First-principles data

[Meep, on r²SCAN] trigonal Sc2HfN3 [P-3m1]: wire-grid extinction ratio at 365 nm = 8.5 dB, wire-grid transmittance at 365 nm = 80 %
[DFT (r2SCAN)] Lu3Al5O12 [Ia-3d]: magnetic moment = 0.00 μB/atom
[DFT (r2SCAN)] Sc3MgRu4 [Im-3m], spin-orbit: if heavy: phonon-limited resistivity at 300 K along the best direction in r2SCAN, with any correction for spin-orbit coupling = 18.57 μΩ cm, ratio of the highest to the lowest resistivity by direction in r2SCAN, with any correction for spin-orbit coupling = 1.00, phonon-limited resistivity at 77 K by Ziman's formula in r2SCAN, with any correction for spin-orbit coupling = 3.17 μΩ cm, rise of the phonon-limited resistivity with temperature at 300 K in r2SCAN, with any correction for spin-orbit coupling = 0.357 % per K, Drude lifetime of the electrons at 300 K in r2SCAN, with any correction for spin-orbit coupling = 6.9 fs, plasma energy in r2SCAN, with any correction for spin-orbit coupling = 6.16 eV
[hybrid DFT (HSE06)] monoclinic Cd2Si2As3P [C2]: lattice thermal conductivity along a at 300 K by the Boltzmann equation in HSE06 = 8.49 W/(m K), lattice thermal conductivity along b at 300 K by the Boltzmann equation in HSE06 = 9.09 W/(m K), lattice thermal conductivity along c at 300 K by the Boltzmann equation in HSE06 = 9.83 W/(m K), free path beyond which half of the heat is carried at 300 K by the Boltzmann equation in HSE06 = 333.6 nm, mean lattice thermal conductivity with one isotope of each element at 300 K by the Boltzmann equation in HSE06 = 9.32 W/(m K), share of the heat-carrying phonons' scattering that is by four-phonon collisions at 300 K by the Boltzmann equation in HSE06 = 13.1 %
[DFT (r2SCAN)] Ta2AlC MAX phase [P63/mmc], (0001) surface: surface energy = 2.56 J/m2
[r²SCANh] monoclinic Ga2O3: calculated band gap = 4.03 eV [expt.: band gap = 4.9 eV (monoclinic)]
[r²SCAN+rVV10] cubic Sm2MgS4 [Fd-3m]: lattice thermal conductivity along a at 300 K by the Boltzmann equation in r2SCAN = 5.79 W/(m K), lattice thermal conductivity along b at 300 K by the Boltzmann equation in r2SCAN = 5.79 W/(m K), lattice thermal conductivity along c at 300 K by the Boltzmann equation in r2SCAN = 5.79 W/(m K), free path beyond which half of the heat is carried at 300 K by the Boltzmann equation in r2SCAN = 78.0 nm, mean lattice thermal conductivity with one isotope of each element at 300 K by the Boltzmann equation in r2SCAN = 5.93 W/(m K), share of the heat-carrying phonons' scattering that is by four-phonon collisions at 300 K by the Boltzmann equation in r2SCAN = 10.6 %
[Boltzmann equation in r²SCAN+rVV10, with Cd's mass set to 56.2] chalcopyrite CdSnP2, temperature: 300, mass of: Cd, mass: 56.2: mean lattice thermal conductivity at 300 K by the Boltzmann equation in r2SCAN, with one element's mass changed = 24.21 W/(m K), lattice thermal conductivity in its best direction at 300 K by the Boltzmann equation in r2SCAN, with one element's mass changed = 25.78 W/(m K), lattice thermal conductivity in its worst direction at 300 K by the Boltzmann equation in r2SCAN, with one element's mass changed = 23.42 W/(m K), ratio of the best direction's lattice thermal conductivity to the worst's at 300 K by the Boltzmann equation in r2SCAN, with one element's mass changed = 1.10, mean lattice thermal conductivity with one isotope of each element at 300 K by the Boltzmann equation in r2SCAN, with one element's mass changed = 25.86 W/(m K), mean width of the phonons, as a share of their frequency, at 300 K by the Boltzmann equation in r2SCAN, with one element's mass changed = 0.50 %
[r²SCAN+rVV10] orthorhombic CrSbS3 [Pnma] (remark: without scattering by spins): lattice thermal conductivity along a at 300 K by the Boltzmann equation in r2SCAN = 2.03 W/(m K), lattice thermal conductivity along b at 300 K by the Boltzmann equation in r2SCAN = 7.67 W/(m K), lattice thermal conductivity along c at 300 K by the Boltzmann equation in r2SCAN = 1.57 W/(m K), mean lattice thermal conductivity with one isotope of each element at 300 K by the Boltzmann equation in r2SCAN = 3.80 W/(m K), lattice thermal conductivity in its best direction at 300 K by the Boltzmann equation in r2SCAN = 7.67 W/(m K)
[r²SCAN+rVV10] monoclinic OsSbTe [P2_1/c]: lattice thermal conductivity in its best direction at 300 K by the Boltzmann equation in r2SCAN = 22.72 W/(m K)
[DFT (r2SCAN)] BaMg5Au3 [Cmcm]: width of the hyperbolic range of photon energy = 0.00 eV, chroma C* = 3.2, lightness L* = 86, redness a* = 2, yellowness b* = 2, least plasma energy over polarisations = 3.29 eV
[Boltzmann equation in r²SCAN] hexagonal Mg8ZnN6 [P6_3/mcm]: share of the lattice thermal conductivity that is tunnelling between modes at 300 K by the Boltzmann equation in r2SCAN = 11.02 %, ratio of the best direction's lattice thermal conductivity to the worst's at 300 K by the Boltzmann equation in r2SCAN = 1.44, lattice thermal conductivity in its worst direction at 300 K by the Boltzmann equation in r2SCAN = 5.82 W/(m K), mean width of the phonons, as a share of their frequency, at 300 K by the Boltzmann equation in r2SCAN = 2.73 %, mean lattice thermal conductivity at 300 K by the Boltzmann equation in r2SCAN = 6.67 W/(m K), mean lattice thermal conductivity in r2SCAN at 300 K in grains of 50 nm = 3.9 W/(m K)
[r²SCAN+rVV10] monoclinic PbNd2Si2Se8 [C2/c] (remark: 4f moments left out): magnetic moment = 0.00 μB/atom
[DFT (r2SCAN)] tetragonal ScHfRh2 [I4/mmm]: volume = 16.9 Å³/atom
[DFT (r2SCAN)] orthorhombic Co2Ir [Cmcm]: shear modulus = 107 GPa, Young's modulus = 277 GPa
[Boltzmann equation in r²SCAN+rVV10] monoclinic Hg3SeF4 [Cc]: mean width of the phonons, as a share of their frequency, at 300 K by the Boltzmann equation in r2SCAN = 11.80 %
[r²SCAN, harmonic] monoclinic Mg2Ge3O8 [C2/m]: lowest optical phonon at Γ (negative if imaginary) by r2SCAN = 176 cm⁻¹, highest phonon at Γ without the LO shift by r2SCAN = 770 cm⁻¹, lowest phonon among the waves that double the cell (negative if imaginary) by r2SCAN = 35 cm⁻¹, most imaginary phonon (negative, or 0 if there is none) by r2SCAN = 0 cm⁻¹, top of the phonon spectrum by r2SCAN = 794 cm⁻¹, mean phonon frequency by r2SCAN = 427 cm⁻¹
[DFT (r2SCAN)] monoclinic Sc2SnTe4 [C2/m]: density = 5.31 g/cm³, energy above competing phases = 24 meV/atom, cohesive energy = 4.00 eV/atom
[HSEsol] rhombohedral SmAgO2 [R-3m] (remark: without LO-TO splitting): highest zone-center phonon = 620 cm-1
[strained cells' stresses (r²SCAN)] tetragonal CuZn2InSe4 [I-42m]: longitudinal modulus, as AMSET was given it = 99 GPa
[phonons alone in r²SCAN, at 300 K] tetragonal Sc5SiSe4 [I4/m]: mean free path of electrons at 300 K in r2SCAN, with any correction for spin-orbit coupling = 6.0 nm, phonon-limited resistivity at 300 K = 27.72 μΩ cm
[DFT (r2SCAN)] trigonal TlTi3S6 [P-3m1]: volume = 20.5 Å³/atom
[r²SCAN+U+rVV10] triclinic NiV2O6(120) slab (remark: perhaps lowered by a distortion): surface energy = 0.96 J/m2
[r²SCAN+rVV10] rhombohedral Sc5SbTe4(01-12) slab [R-3m]: work function = 3.80 eV